K₂V₂Sb₂O₇ [#164]
functional: PBE+U
formation energy from the elements: -2.09 eV atom⁻¹

La2NiCuSb4 [P-4m2]
functional: PET-OMat-S (machine-learned potential)
formation energy from the elements: -0.74 eV atom⁻¹

WCrO₆ [#6]
functional: DFT (PBE)
remark: doubtful: it includes the strain energy of another functional's geometry
formation energy from the elements: -1.85 eV atom⁻¹

SiGe [#8]
functional: DFT (PBE)
formation energy from the elements: 0.02 eV atom⁻¹

YGa₂Al₂N₅ [#8]
functional: PET-OMAD-S+D3(BJ) (machine-learned potential)
formation energy from the elements: -1.02 eV atom⁻¹

TiMoN₂ [#166]
functional: DFT (PBE)
remark: doubtful: it includes the strain energy of another functional's geometry
formation energy from the elements: -0.91 eV atom⁻¹

TaPdGe [P4/nmm]
functional: DFT (PBEsol)
formation energy from the elements: -0.25 eV atom⁻¹

Nb₂CAl [#166]
functional: LAK
remark: doubtful: it includes the strain energy of another functional's geometry
formation energy from the elements: -0.50 eV atom⁻¹

Ge₂BiSb₃Te₈ [#8]
functional: AM05
remark: doubtful: it includes the strain energy of another functional's geometry
formation energy from the elements: -0.02 eV atom⁻¹

BaZrTe₃ [#194]
functional: SevenNet-0 (machine-learned potential)
formation energy from the elements: -1.24 eV atom⁻¹

WC [#186]
functional: DFT (PBE)
remark: doubtful: it includes the strain energy of another functional's geometry
formation energy from the elements: 0.42 eV atom⁻¹
experiment: WC (hexagonal, P-6m2): formation enthalpy -38.1 kJ/mol (298 K, error above 10%)

In4Al2B2Sb3As5 [Pm]
functional: PET-OMAD-S+D3(BJ) (machine-learned potential)
formation energy from the elements: 0.08 eV atom⁻¹

Cs₂CaCl₄ [#139]
functional: SevenNet-l3i5 (machine-learned potential)
formation energy from the elements: -2.24 eV atom⁻¹

Hf₂CSi [#59]
functional: PET-OMat-S (machine-learned potential)
formation energy from the elements: -0.68 eV atom⁻¹

CuInO₂ [#156]
functional: SevenNet-0 (machine-learned potential)
formation energy from the elements: -0.91 eV atom⁻¹

YGe₂SbTe₅ [#156]
functional: DFT (r2SCAN)
remark: doubtful: it includes the strain energy of another functional's geometry
formation energy from the elements: -0.49 eV atom⁻¹